Computed values

GGA-PBEsol gives Co4PdNi2 [#8] an atomic volume of 11.1 Å3/atom.